Relaxed structures from a DFT study of S at the coincidence interface of Mo(110) with two sheets of graphene

They can include metastable forms and reference structures, such as a clean host or a free molecule. Learned potentials proposed many of the starting structures, and made any amorphous part.

A periodic cell (C88Mo95S), relaxed in r2SCAN+rVV10 with the first 60 atoms held:
184
Lattice="1.8149 10.2666 0 -9.9819 5.1333 0 1.5356 -0.8638 19.158" pbc="T T T"
C -5.473 10.73 13.515
C -4.086 11.024 13.556
C -4.894 8.398 13.664
C -3.52 8.694 13.7
C -5.863 9.403 13.68
C -3.122 10.023 13.72
C -6.438 11.729 13.681
C -6.036 13.057 13.738
C -4.665 13.352 13.743
C -3.699 12.345 13.768
C -5.284 7.086 13.942
C -6.088 4.4 14.004
C 2.191 6.304 14.019
C -2.564 7.698 13.98
C -7.204 9.109 14.049
C -6.99 14.052 14.034
C -4.173 2.376 14.132
C -4.732 4.732 14.127
C -8.411 5.111 14.133
C -7.046 5.419 14.098
C -4.325 6.07 14.054
C -2.96 6.374 14.087
C -6.639 6.76 14.107
C -1.772 10.313 14.091
C 1.794 4.966 14.169
C 1.209 7.289 14.19
C -7.604 7.77 14.231
C -1.184 7.99 14.183
C 1.611 8.627 14.218
C -0.783 9.33 14.216
C 0.599 0.989 14.321
C -1.795 1.696 14.327
C 0.995 2.318 14.279
C -3.769 3.719 14.279
C -2.386 4.034 14.284
C 0.403 4.657 14.289
C -1.989 5.363 14.285
C -0.193 6.996 14.263
C 0.618 9.624 14.3
C -1.373 11.651 14.26
C -0.797 0.695 14.408
C -1.396 3.029 14.396
C 0.005 3.324 14.389
C -0.593 5.658 14.356
Mo -6.158 7.075 16.447
Mo 1.085 1.962 16.542
Mo -7.962 4.524 16.469
Mo -5.227 4.489 16.457
Mo -2.489 4.467 16.54
Mo -3.43 7.044 16.461
Mo 2.043 7.047 16.482
Mo -0.707 7.073 16.534
Mo -7.042 9.609 16.457
Mo -4.327 9.641 16.536
Mo -1.64 9.649 16.503
Mo 1.114 9.608 16.546
Mo -5.235 12.199 16.531
Mo -2.529 12.222 16.48
Mo -1.604 1.899 16.568
Mo 0.206 4.518 16.552
Mo -3.146 2.803 1.75
Mo -0.414 2.799 1.743
Mo -9.495 5.365 1.738
Mo -6.781 5.374 1.733
Mo -4.059 5.371 1.743
Mo -7.682 7.933 1.733
Mo -4.965 7.94 1.735
Mo -2.232 7.928 1.742
Mo 0.487 7.938 1.747
Mo -8.585 10.504 1.734
Mo -5.87 10.501 1.732
Mo -3.142 10.498 1.747
Mo -0.424 10.503 1.749
Mo -6.774 13.072 1.735
Mo -4.057 13.07 1.741
Mo -1.319 5.366 1.752
Mo -1.326 1.523 3.975
Mo -7.687 4.096 3.969
Mo -4.955 4.089 3.968
Mo -2.229 4.091 3.967
Mo 0.488 4.091 3.966
Mo -8.588 6.66 3.961
Mo -5.867 6.657 3.958
Mo -3.134 6.655 3.966
Mo -0.42 6.657 3.977
Mo -6.781 9.223 3.959
Mo -4.044 9.218 3.96
Mo -1.322 9.218 3.974
Mo 1.39 9.224 3.964
Mo -7.691 11.791 3.962
Mo -4.96 11.79 3.954
Mo -2.236 11.786 3.962
Mo -5.87 10.512 6.144
Mo 0.499 0.227 6.192
Mo -3.151 2.827 6.182
Mo -0.423 2.794 6.218
Mo -6.769 5.375 6.188
Mo -4.05 5.388 6.193
Mo -1.333 5.368 6.225
Mo 1.373 5.37 6.195
Mo -7.694 7.928 6.179
Mo -4.957 7.937 6.157
Mo -2.229 7.933 6.214
Mo 0.488 7.951 6.231
Mo -3.127 10.519 6.169
Mo -0.399 10.52 6.225
Mo -6.778 13.073 6.171
Mo -4.047 13.095 6.176
S -1.312 1.539 8.215
Mo -2.213 4.047 8.29
Mo -5.866 6.639 8.323
Mo -8.605 6.694 8.342
Mo -6.765 9.203 8.317
Mo 1.365 9.236 8.345
Mo -4.076 9.259 8.314
Mo -7.679 11.767 8.329
Mo -4.95 11.837 8.291
Mo -2.223 11.765 8.316
Mo -7.692 4.122 8.355
Mo -4.929 4.076 8.367
Mo 0.523 4.153 8.404
Mo -3.121 6.684 8.369
Mo -0.414 6.657 8.427
Mo -1.374 9.182 8.388
C -6.494 10.363 10.446
C -5.087 10.654 10.421
C -5.897 8.025 10.461
C -4.493 8.319 10.508
C -4.096 9.649 10.535
C -2.704 9.963 10.547
C -4.688 11.988 10.515
C -5.691 12.992 10.492
C -7.106 4.062 10.605
C -5.703 4.353 10.65
C -5.298 5.692 10.634
C -6.297 6.688 10.579
C -6.892 9.029 10.554
C -7.48 11.371 10.601
C -3.292 12.296 10.599
C -7.085 12.7 10.614
C 1.123 5.921 10.669
C -7.695 6.393 10.711
C -3.517 7.309 10.707
C -8.283 8.717 10.675
C -1.738 8.959 10.731
C -2.3 11.307 10.712
C -4.714 3.367 10.772
C 0.72 4.579 10.803
C -8.094 5.056 10.758
C -3.915 5.987 10.819
C 0.165 6.934 10.81
C -2.149 7.618 10.763
C 1.306 2.247 10.865
C -1.195 6.603 10.911
C 0.574 8.267 10.919
C 1.936 8.572 10.877
C -0.386 9.282 10.966
C 2.337 9.894 11.004
C -3.359 3.661 11.098
C -0.626 4.28 11.143
C -2.962 4.989 11.114
C -0.971 11.598 11.133
C -0.037 1.952 11.223
C -1.593 5.288 11.159
C 0.001 10.595 11.206
C -0.435 0.624 11.259
C -2.396 2.654 11.284
C -1.014 2.954 11.31
Mo -6.164 3.218 18.65
Mo -7.049 5.781 18.643
Mo -4.333 5.791 18.639
Mo -5.223 8.355 18.64
Mo 0.212 0.65 18.71
Mo -3.447 3.215 18.683
Mo -0.7 3.22 18.721
Mo 2.047 3.226 18.676
Mo -1.61 5.786 18.704
Mo 1.135 5.794 18.673
Mo -2.514 8.34 18.67
Mo 0.205 8.348 18.685
Mo 2.924 8.358 18.673
Mo -6.143 10.933 18.655
Mo -3.434 10.907 18.665
Mo -0.724 10.906 18.69

A slab (C88Mo96S), relaxed in r2SCAN+rVV10 with the first 60 atoms held:
185
Lattice="1.8149 10.2666 0 -9.9819 5.1333 0 0 0 30.06" pbc="T T F"
C -5.473 10.73 9.573
C -4.086 11.024 9.614
C -4.894 8.398 9.722
C -5.863 9.403 9.737
C -6.438 11.729 9.739
C -3.52 8.694 9.757
C -3.122 10.023 9.778
C -3.699 12.345 9.825
C -6.036 13.057 9.795
C -4.665 13.352 9.801
C -5.284 7.086 10
C -2.564 7.698 10.038
C -6.088 4.4 10.061
C -4.325 6.07 10.112
C -2.96 6.374 10.145
C -7.204 9.109 10.107
C -1.772 10.313 10.148
C -7.791 11.437 10.077
C -6.99 14.052 10.092
C -4.173 2.376 10.19
C -4.732 4.732 10.185
C -8.411 5.111 10.191
C -7.046 5.419 10.156
C -6.639 6.76 10.165
C 1.209 7.289 10.248
C -1.184 7.99 10.241
C -8.188 10.099 10.226
C -3.769 3.719 10.337
C -2.386 4.034 10.342
C 0.403 4.657 10.347
C -1.989 5.363 10.343
C -0.193 6.996 10.321
C -8.987 7.451 10.337
C -7.604 7.77 10.289
C -0.783 9.33 10.274
C -1.373 11.651 10.318
C -8.371 13.76 10.276
C -1.795 1.696 10.385
C 0.005 3.324 10.447
C -0.593 5.658 10.414
C -9.383 6.122 10.379
C 0.618 9.624 10.358
C -0.797 0.695 10.466
C -1.396 3.029 10.454
Mo -7.962 4.524 12.526
Mo -5.227 4.489 12.514
Mo -3.43 7.044 12.519
Mo -6.158 7.075 12.505
Mo -7.042 9.609 12.515
Mo -7.939 12.18 12.54
Mo -2.529 12.222 12.537
Mo -1.604 1.899 12.626
Mo -2.489 4.467 12.597
Mo 0.206 4.518 12.61
Mo -8.897 7.095 12.6
Mo -0.707 7.073 12.592
Mo -4.327 9.641 12.594
Mo -1.64 9.649 12.56
Mo 1.114 9.608 12.603
Mo -5.235 12.199 12.588
C -4.436 9.87 6.484
C -3.062 10.178 6.542
C -5.418 10.877 6.478
C -5.014 12.207 6.543
C -4.839 8.541 6.573
C -2.084 9.171 6.614
C -6.792 10.569 6.553
C -2.661 11.506 6.645
C -7.769 11.576 6.616
C -3.641 12.512 6.642
C -7.367 12.906 6.64
C -5.993 13.212 6.633
C 0.842 6.136 6.731
C -0.137 7.143 6.731
C -3.861 7.537 6.668
C -2.487 7.842 6.66
C -6.211 8.237 6.678
C 0.265 8.472 6.723
C -7.192 9.243 6.675
C -0.714 9.478 6.718
C -8.344 13.911 6.744
C -5.058 3.569 6.792
C -7.408 4.27 6.771
C -6.036 4.576 6.812
C -5.634 5.906 6.831
C -4.261 6.213 6.806
C -1.51 6.838 6.765
C -6.611 6.913 6.817
C -8.559 8.939 6.843
C -0.314 10.804 6.833
C -1.295 11.809 6.821
C -0.756 0.841 6.933
C -2.709 2.869 6.942
C -3.688 3.876 6.905
C 0.442 4.811 6.852
C -3.285 5.207 6.896
C -8.384 5.275 6.871
C -1.911 5.513 6.888
C -7.982 6.605 6.906
C -8.96 7.612 6.949
C -7.943 15.236 6.862
C -0.353 2.171 7.001
C -1.334 3.177 7.005
C -0.93 4.507 6.951
Mo -6.164 3.214 14.706
Mo -3.447 3.212 14.739
Mo -7.05 5.778 14.7
Mo -4.332 5.79 14.696
Mo -2.513 8.337 14.734
Mo 0.204 8.344 14.742
Mo -7.936 8.356 14.732
Mo -5.224 8.354 14.701
Mo -8.847 10.926 14.736
Mo -6.143 10.929 14.715
Mo -3.435 10.902 14.724
Mo -0.722 10.903 14.747
Mo -7.059 13.487 14.734
Mo -0.698 3.217 14.779
Mo -9.773 5.78 14.766
Mo -1.611 5.783 14.761
Mo -1.617 1.932 16.971
Mo -7.959 4.493 16.951
Mo -5.245 4.503 16.956
Mo -2.522 4.507 16.957
Mo 0.212 4.501 16.969
Mo -8.857 7.062 16.961
Mo -6.142 7.064 16.951
Mo -3.43 7.072 16.957
Mo -0.695 7.064 16.972
Mo -7.047 9.633 16.962
Mo -4.335 9.633 16.955
Mo -1.615 9.627 16.968
Mo 1.111 9.631 16.97
Mo -7.96 12.199 16.967
Mo -5.239 12.196 16.956
Mo -2.523 12.2 16.962
Mo -6.155 3.221 19.179
Mo -3.429 3.213 19.191
Mo -0.7 3.219 19.185
Mo -9.776 5.78 19.186
Mo -7.052 5.787 19.19
Mo -4.325 5.781 19.178
Mo -1.61 5.785 19.195
Mo -5.237 8.35 19.192
Mo 0.205 8.346 19.204
Mo -7.964 8.357 19.184
Mo -2.518 8.351 19.197
Mo -8.865 10.918 19.204
Mo -6.144 10.915 19.198
Mo -3.428 10.915 19.192
Mo -0.698 10.909 19.189
Mo -7.052 13.479 19.195
Mo -1.604 1.931 21.418
Mo -7.969 4.488 21.419
Mo -5.24 4.5 21.415
Mo -2.508 4.512 21.419
Mo 0.207 4.504 21.429
Mo -6.165 7.041 21.378
Mo -8.873 7.068 21.418
Mo -3.433 7.073 21.443
Mo -0.712 7.079 21.445
Mo -7.044 9.627 21.442
Mo -4.331 9.632 21.426
Mo -1.619 9.638 21.444
Mo 1.113 9.628 21.431
Mo -7.951 12.186 21.445
Mo -5.231 12.192 21.442
Mo -2.498 12.227 21.379
Mo -6.148 3.225 23.548
Mo -3.41 3.213 23.525
Mo -9.773 5.777 23.55
Mo -7.068 5.786 23.526
Mo -4.329 5.776 23.547
Mo -7.968 8.343 23.55
Mo -0.704 3.223 23.55
Mo -1.622 5.802 23.561
Mo -5.29 8.272 23.57
Mo -2.525 8.358 23.639
Mo 0.189 8.359 23.563
Mo -8.851 10.906 23.561
Mo -6.137 10.908 23.639
Mo -0.695 10.923 23.55
Mo -3.375 10.995 23.57
Mo -7.039 13.463 23.562
S -4.326 9.63 25.274

A slab (C88Mo96S), relaxed in r2SCAN+rVV10 with the first 60 atoms held:
185
Lattice="1.8149 10.2666 0 -9.9819 5.1333 0 0 0 30.06" pbc="T T F"
C -5.473 10.73 9.573
C -4.086 11.024 9.614
C -4.894 8.398 9.722
C -5.863 9.403 9.737
C -6.438 11.729 9.739
C -3.52 8.694 9.757
C -3.122 10.023 9.778
C -3.699 12.345 9.825
C -6.036 13.057 9.795
C -4.665 13.352 9.801
C -5.284 7.086 10
C -2.564 7.698 10.038
C -6.088 4.4 10.061
C -4.325 6.07 10.112
C -2.96 6.374 10.145
C -7.204 9.109 10.107
C -1.772 10.313 10.148
C -7.791 11.437 10.077
C -6.99 14.052 10.092
C -4.173 2.376 10.19
C -4.732 4.732 10.185
C -8.411 5.111 10.191
C -7.046 5.419 10.156
C -6.639 6.76 10.165
C 1.209 7.289 10.248
C -1.184 7.99 10.241
C -8.188 10.099 10.226
C -3.769 3.719 10.337
C -2.386 4.034 10.342
C 0.403 4.657 10.347
C -1.989 5.363 10.343
C -0.193 6.996 10.321
C -8.987 7.451 10.337
C -7.604 7.77 10.289
C -0.783 9.33 10.274
C -1.373 11.651 10.318
C -8.371 13.76 10.276
C -1.795 1.696 10.385
C 0.005 3.324 10.447
C -0.593 5.658 10.414
C -9.383 6.122 10.379
C 0.618 9.624 10.358
C -0.797 0.695 10.466
C -1.396 3.029 10.454
Mo -7.962 4.524 12.526
Mo -5.227 4.489 12.514
Mo -3.43 7.044 12.519
Mo -6.158 7.075 12.505
Mo -7.042 9.609 12.515
Mo -7.939 12.18 12.54
Mo -2.529 12.222 12.537
Mo -1.604 1.899 12.626
Mo -2.489 4.467 12.597
Mo 0.206 4.518 12.61
Mo -8.897 7.095 12.6
Mo -0.707 7.073 12.592
Mo -4.327 9.641 12.594
Mo -1.64 9.649 12.56
Mo 1.114 9.608 12.603
Mo -5.235 12.199 12.588
S -4.375 10.412 4.398
C -4.615 9.719 6.152
C -4.183 11.124 6.153
C -3.608 8.727 6.491
C -6.007 9.441 6.489
C -2.802 11.404 6.527
C -6.557 11.796 6.525
C -5.198 12.119 6.454
C -2.252 9.051 6.586
C -1.847 10.396 6.621
C -6.963 10.451 6.565
C -4.019 7.428 6.699
C -6.382 8.132 6.726
C -7.533 12.794 6.692
C -4.788 13.418 6.667
C -4.242 2.447 6.759
C -5.222 3.461 6.761
C -7.577 4.16 6.819
C 0.676 6.024 6.839
C -5.4 7.118 6.755
C 1.075 7.353 6.767
C -1.277 8.053 6.75
C 0.099 8.359 6.788
C 0.498 9.689 6.849
C -8.324 10.152 6.798
C -0.484 10.694 6.837
C -7.134 14.121 6.805
C -4.824 4.779 6.884
C -7.174 5.486 6.92
C -0.694 5.721 6.948
C -5.799 5.801 6.872
C -3.047 6.421 6.869
C -1.675 6.726 6.861
C -7.746 7.824 6.927
C -8.113 15.126 6.919
C -1.898 1.751 6.982
C -2.877 2.755 6.965
C -2.475 4.086 7.034
C -3.45 5.094 6.958
C -9.524 6.185 7.028
C -8.148 6.493 6.998
C -8.724 8.829 6.954
C -0.521 2.058 7.071
C -0.117 3.388 7.07
C -1.098 4.394 7.051
Mo -6.164 3.215 14.708
Mo -3.447 3.212 14.74
Mo -7.05 5.778 14.701
Mo -4.333 5.789 14.698
Mo -2.513 8.336 14.733
Mo 0.204 8.344 14.741
Mo -7.935 8.355 14.732
Mo -5.224 8.352 14.702
Mo -8.848 10.924 14.735
Mo -6.142 10.928 14.714
Mo -3.435 10.903 14.725
Mo -0.724 10.903 14.747
Mo -7.06 13.487 14.734
Mo -0.7 3.216 14.78
Mo -9.772 5.779 14.768
Mo -1.611 5.782 14.761
Mo -1.616 1.932 16.973
Mo -7.956 4.495 16.957
Mo -5.246 4.502 16.955
Mo -2.526 4.503 16.963
Mo 0.214 4.497 16.97
Mo -8.859 7.061 16.963
Mo -6.141 7.063 16.954
Mo -3.431 7.068 16.955
Mo -0.698 7.061 16.969
Mo -7.048 9.631 16.96
Mo -4.335 9.632 16.953
Mo -1.615 9.628 16.967
Mo 1.109 9.633 16.971
Mo -7.958 12.2 16.964
Mo -5.238 12.198 16.955
Mo -2.525 12.2 16.964
Mo -6.149 3.217 19.192
Mo -3.429 3.216 19.193
Mo -0.702 3.215 19.19
Mo -9.775 5.781 19.191
Mo -7.053 5.782 19.192
Mo -4.333 5.782 19.191
Mo -1.611 5.781 19.19
Mo -7.957 8.348 19.193
Mo -5.238 8.346 19.191
Mo -2.52 8.348 19.189
Mo 0.205 8.348 19.197
Mo -8.866 10.914 19.197
Mo -6.144 10.914 19.19
Mo -3.428 10.915 19.191
Mo -0.706 10.915 19.198
Mo -7.053 13.481 19.19
Mo -1.61 1.931 21.426
Mo -7.962 4.5 21.426
Mo -5.241 4.498 21.426
Mo -2.518 4.497 21.427
Mo 0.205 4.499 21.426
Mo -8.869 7.066 21.427
Mo -6.146 7.064 21.426
Mo -3.425 7.063 21.426
Mo -0.703 7.066 21.428
Mo -7.053 9.629 21.426
Mo -4.332 9.631 21.425
Mo -1.611 9.632 21.427
Mo 1.113 9.63 21.428
Mo -7.961 12.197 21.427
Mo -5.24 12.199 21.425
Mo -2.519 12.2 21.426
Mo -6.148 3.216 23.556
Mo -3.425 3.216 23.554
Mo -0.702 3.215 23.555
Mo -9.777 5.782 23.555
Mo -7.055 5.78 23.556
Mo -4.331 5.783 23.556
Mo -1.61 5.781 23.555
Mo -7.961 8.347 23.554
Mo -5.239 8.347 23.556
Mo -2.519 8.349 23.556
Mo 0.205 8.348 23.555
Mo -8.869 10.913 23.554
Mo -6.146 10.914 23.555
Mo -3.426 10.915 23.555
Mo -0.703 10.916 23.554
Mo -7.053 13.48 23.556

A slab (C88Mo96), relaxed in r2SCAN+rVV10 with the first 60 atoms held:
184
Lattice="1.8149 10.2666 0 -9.9819 5.1333 0 0 0 30.06" pbc="T T F"
C -5.473 10.73 9.573
C -4.086 11.024 9.614
C -4.894 8.398 9.722
C -5.863 9.403 9.737
C -6.438 11.729 9.739
C -3.52 8.694 9.757
C -3.122 10.023 9.778
C -3.699 12.345 9.825
C -6.036 13.057 9.795
C -4.665 13.352 9.801
C -5.284 7.086 10
C -2.564 7.698 10.038
C -6.088 4.4 10.061
C -4.325 6.07 10.112
C -2.96 6.374 10.145
C -7.204 9.109 10.107
C -1.772 10.313 10.148
C -7.791 11.437 10.077
C -6.99 14.052 10.092
C -4.173 2.376 10.19
C -4.732 4.732 10.185
C -8.411 5.111 10.191
C -7.046 5.419 10.156
C -6.639 6.76 10.165
C 1.209 7.289 10.248
C -1.184 7.99 10.241
C -8.188 10.099 10.226
C -3.769 3.719 10.337
C -2.386 4.034 10.342
C 0.403 4.657 10.347
C -1.989 5.363 10.343
C -0.193 6.996 10.321
C -8.987 7.451 10.337
C -7.604 7.77 10.289
C -0.783 9.33 10.274
C -1.373 11.651 10.318
C -8.371 13.76 10.276
C -1.795 1.696 10.385
C 0.005 3.324 10.447
C -0.593 5.658 10.414
C -9.383 6.122 10.379
C 0.618 9.624 10.358
C -0.797 0.695 10.466
C -1.396 3.029 10.454
Mo -7.962 4.524 12.526
Mo -5.227 4.489 12.514
Mo -3.43 7.044 12.519
Mo -6.158 7.075 12.505
Mo -7.042 9.609 12.515
Mo -7.939 12.18 12.54
Mo -2.529 12.222 12.537
Mo -1.604 1.899 12.626
Mo -2.489 4.467 12.597
Mo 0.206 4.518 12.61
Mo -8.897 7.095 12.6
Mo -0.707 7.073 12.592
Mo -4.327 9.641 12.594
Mo -1.64 9.649 12.56
Mo 1.114 9.608 12.603
Mo -5.235 12.199 12.588
C -4.314 9.773 6.493
C -6.67 10.472 6.544
C -5.295 10.78 6.476
C -4.892 12.11 6.541
C -4.717 8.444 6.58
C -1.962 9.075 6.633
C -2.939 10.081 6.559
C -7.648 11.479 6.606
C -3.519 12.415 6.648
C -7.245 12.809 6.629
C -5.871 13.115 6.623
C 0.964 6.039 6.726
C -0.014 7.045 6.736
C -3.738 7.44 6.682
C -2.365 7.745 6.679
C -6.09 8.14 6.674
C 0.387 8.375 6.727
C -7.07 9.146 6.665
C -0.591 9.381 6.731
C -2.539 11.409 6.659
C -8.221 13.813 6.739
C -4.936 3.472 6.796
C -7.286 4.173 6.76
C -5.913 4.479 6.809
C 0.565 4.714 6.848
C -5.512 5.808 6.83
C -4.139 6.116 6.814
C -1.388 6.741 6.778
C -6.489 6.816 6.81
C -8.437 8.842 6.834
C -0.192 10.707 6.842
C -1.173 11.712 6.834
C -0.633 0.744 6.933
C -3.566 3.779 6.913
C -3.163 5.11 6.906
C -8.262 5.177 6.86
C -1.788 5.415 6.897
C -7.86 6.508 6.896
C -8.838 7.515 6.94
C -7.821 15.139 6.855
C -0.23 2.073 6.998
C -2.587 2.772 6.95
C -1.212 3.08 7.008
C -0.808 4.41 6.953
Mo -6.164 3.215 14.708
Mo -3.447 3.212 14.74
Mo -7.05 5.778 14.701
Mo -4.333 5.789 14.698
Mo -2.513 8.336 14.733
Mo 0.204 8.344 14.741
Mo -7.935 8.355 14.732
Mo -5.224 8.352 14.702
Mo -8.848 10.924 14.735
Mo -6.143 10.929 14.714
Mo -3.435 10.903 14.724
Mo -0.723 10.903 14.747
Mo -7.059 13.487 14.734
Mo -0.7 3.216 14.78
Mo -9.772 5.779 14.768
Mo -1.61 5.782 14.761
Mo -1.616 1.932 16.972
Mo -7.956 4.494 16.957
Mo -5.245 4.502 16.956
Mo -2.526 4.503 16.963
Mo 0.214 4.498 16.97
Mo -8.859 7.061 16.963
Mo -6.141 7.063 16.954
Mo -3.431 7.068 16.955
Mo -0.698 7.061 16.969
Mo -7.048 9.631 16.96
Mo -4.335 9.632 16.953
Mo -1.615 9.628 16.967
Mo 1.109 9.633 16.971
Mo -7.958 12.2 16.964
Mo -5.238 12.197 16.955
Mo -2.525 12.2 16.964
Mo -6.149 3.217 19.192
Mo -3.429 3.216 19.193
Mo -0.702 3.215 19.19
Mo -9.775 5.781 19.191
Mo -7.053 5.782 19.192
Mo -4.333 5.781 19.191
Mo -1.611 5.781 19.19
Mo -7.957 8.348 19.193
Mo -5.238 8.346 19.191
Mo -2.52 8.348 19.189
Mo 0.205 8.348 19.197
Mo -8.866 10.914 19.197
Mo -6.144 10.914 19.19
Mo -3.428 10.915 19.191
Mo -0.706 10.915 19.198
Mo -7.053 13.481 19.19
Mo -1.61 1.931 21.426
Mo -7.962 4.5 21.426
Mo -5.241 4.498 21.426
Mo -2.518 4.497 21.427
Mo 0.205 4.499 21.426
Mo -8.869 7.066 21.427
Mo -6.146 7.064 21.425
Mo -3.425 7.063 21.426
Mo -0.703 7.065 21.428
Mo -7.053 9.629 21.426
Mo -4.332 9.631 21.425
Mo -1.611 9.632 21.427
Mo 1.113 9.63 21.428
Mo -7.961 12.197 21.427
Mo -5.24 12.199 21.425
Mo -2.519 12.2 21.426
Mo -6.148 3.215 23.556
Mo -3.425 3.216 23.554
Mo -0.702 3.215 23.555
Mo -9.777 5.782 23.555
Mo -7.055 5.78 23.556
Mo -4.331 5.783 23.555
Mo -1.61 5.781 23.555
Mo -7.961 8.347 23.554
Mo -5.239 8.347 23.556
Mo -2.519 8.349 23.556
Mo 0.205 8.348 23.555
Mo -8.869 10.913 23.554
Mo -6.145 10.914 23.555
Mo -3.426 10.915 23.555
Mo -0.703 10.916 23.554
Mo -7.053 13.48 23.556

A slab (C88Mo95S), relaxed in r2SCAN+rVV10 with the first 60 atoms held:
184
Lattice="1.8149 10.2666 0 -9.9819 5.1333 0 0 0 30.06" pbc="T T F"
C -5.473 10.73 9.573
C -4.086 11.024 9.614
C -4.894 8.398 9.722
C -5.863 9.403 9.737
C -6.438 11.729 9.739
C -3.52 8.694 9.757
C -3.122 10.023 9.778
C -3.699 12.345 9.825
C -6.036 13.057 9.795
C -4.665 13.352 9.801
C -5.284 7.086 10
C -2.564 7.698 10.038
C -6.088 4.4 10.061
C -4.325 6.07 10.112
C -2.96 6.374 10.145
C -7.204 9.109 10.107
C -1.772 10.313 10.148
C -7.791 11.437 10.077
C -6.99 14.052 10.092
C -4.173 2.376 10.19
C -4.732 4.732 10.185
C -8.411 5.111 10.191
C -7.046 5.419 10.156
C -6.639 6.76 10.165
C 1.209 7.289 10.248
C -1.184 7.99 10.241
C -8.188 10.099 10.226
C -3.769 3.719 10.337
C -2.386 4.034 10.342
C 0.403 4.657 10.347
C -1.989 5.363 10.343
C -0.193 6.996 10.321
C -8.987 7.451 10.337
C -7.604 7.77 10.289
C -0.783 9.33 10.274
C -1.373 11.651 10.318
C -8.371 13.76 10.276
C -1.795 1.696 10.385
C 0.005 3.324 10.447
C -0.593 5.658 10.414
C -9.383 6.122 10.379
C 0.618 9.624 10.358
C -0.797 0.695 10.466
C -1.396 3.029 10.454
Mo -7.962 4.524 12.526
Mo -5.227 4.489 12.514
Mo -3.43 7.044 12.519
Mo -6.158 7.075 12.505
Mo -7.042 9.609 12.515
Mo -7.939 12.18 12.54
Mo -2.529 12.222 12.537
Mo -1.604 1.899 12.626
Mo -2.489 4.467 12.597
Mo 0.206 4.518 12.61
Mo -8.897 7.095 12.6
Mo -0.707 7.073 12.592
Mo -4.327 9.641 12.594
Mo -1.64 9.649 12.56
Mo 1.114 9.608 12.603
Mo -5.235 12.199 12.588
C -4.41 9.831 6.493
C -5.391 10.839 6.483
C -4.988 12.169 6.547
C -4.813 8.503 6.582
C -2.058 9.133 6.628
C -3.035 10.14 6.554
C -6.766 10.531 6.558
C -7.743 11.538 6.621
C -3.615 12.474 6.647
C -7.341 12.868 6.642
C -5.967 13.174 6.634
C 0.868 6.098 6.738
C -0.11 7.105 6.741
C -3.834 7.499 6.68
C -2.461 7.804 6.674
C -6.185 8.199 6.683
C 0.291 8.434 6.732
C -7.166 9.205 6.679
C -0.688 9.44 6.729
C -2.635 11.468 6.654
C -8.317 13.872 6.748
C -5.031 3.531 6.796
C -7.382 4.231 6.769
C -6.009 4.538 6.813
C -5.607 5.867 6.834
C -4.235 6.175 6.814
C -1.484 6.8 6.777
C -6.585 6.875 6.818
C -8.533 8.901 6.846
C -0.288 10.766 6.84
C -1.269 11.771 6.829
C -0.73 0.803 6.937
C -2.683 2.831 6.948
C -3.662 3.838 6.911
C 0.469 4.773 6.858
C -8.358 5.237 6.869
C -3.258 5.169 6.904
C -1.884 5.474 6.898
C -7.956 6.567 6.905
C -8.934 7.574 6.95
C -7.917 15.198 6.863
C -0.327 2.132 7.003
C -1.308 3.139 7.01
C -0.904 4.469 6.957
Mo -6.165 3.213 14.707
Mo -3.446 3.212 14.737
Mo -7.05 5.777 14.702
Mo -4.335 5.788 14.699
Mo -2.515 8.336 14.731
Mo 0.205 8.345 14.741
Mo -7.936 8.353 14.731
Mo -5.222 8.352 14.699
Mo -8.847 10.924 14.73
Mo -6.146 10.927 14.717
Mo -3.434 10.903 14.724
Mo -0.724 10.903 14.747
Mo -7.059 13.487 14.732
Mo -0.7 3.217 14.781
Mo -9.772 5.779 14.768
Mo -1.609 5.783 14.764
Mo -1.615 1.933 16.971
Mo -7.956 4.495 16.956
Mo -5.242 4.504 16.954
Mo -2.529 4.501 16.963
Mo 0.22 4.493 16.972
Mo -8.86 7.061 16.967
Mo -6.145 7.066 16.956
Mo -3.43 7.069 16.952
Mo -0.701 7.058 16.96
Mo -7.044 9.635 16.952
Mo -4.334 9.632 16.952
Mo -1.61 9.625 16.968
Mo 1.111 9.635 16.972
Mo -7.962 12.204 16.969
Mo -5.234 12.204 16.953
Mo -2.525 12.201 16.963
Mo -6.15 3.216 19.194
Mo -3.427 3.216 19.195
Mo -0.71 3.218 19.184
Mo -9.777 5.778 19.194
Mo -7.046 5.776 19.185
Mo -4.334 5.778 19.187
Mo -1.609 5.785 19.181
Mo -7.964 8.332 19.206
Mo -5.235 8.339 19.184
Mo -2.518 8.349 19.189
Mo 0.211 8.36 19.21
Mo -8.874 10.916 19.188
Mo -6.147 10.905 19.183
Mo -3.429 10.917 19.184
Mo -0.711 10.921 19.189
Mo -7.047 13.477 19.184
Mo -1.584 1.916 21.427
Mo -7.986 4.514 21.43
Mo -5.247 4.5 21.421
Mo -2.518 4.498 21.427
Mo 0.209 4.493 21.431
Mo -8.856 7.077 21.387
Mo -6.15 7.064 21.434
Mo -3.426 7.055 21.424
Mo -0.705 7.066 21.432
Mo -4.33 9.633 21.426
Mo -1.612 9.643 21.422
Mo 1.108 9.631 21.419
Mo -7.036 9.657 21.391
Mo -7.956 12.203 21.422
Mo -5.23 12.202 21.424
Mo -2.511 12.2 21.418
Mo -6.144 3.225 23.546
Mo -3.425 3.208 23.548
Mo -5.227 8.337 23.538
Mo -2.539 8.333 23.549
Mo 0.166 8.314 23.502
Mo -8.879 10.896 23.527
Mo -6.18 10.947 23.541
Mo -0.733 10.912 23.526
Mo -7.048 13.442 23.523
Mo -0.699 3.167 23.552
Mo -7.108 5.754 23.552
Mo -4.35 5.763 23.554
Mo -1.623 5.755 23.556
Mo -7.911 8.412 23.551
Mo -3.388 10.898 23.55
S -9.137 6.687 24.684
